DFT results

cubic CoFe (Pm3̄m, #221) by GGA-PBEsol => density of states within about 0.2 eV of the Fermi level 0.753 states/eV per atom, mean Fermi velocity 3.319 10⁵ m/s, spin polarisation near the Fermi level -64.67 %, largest spin moment on one atom 2.683 μB [observed: ordered moment 2.9 μB (for Fe)]
trigonal TaMoN₂ (P3̄m1, #164) by rev-vdW-DF2 => density of states within about 0.2 eV of the Fermi level 0.390 states/eV per atom, mean Fermi velocity 6.201 10⁵ m/s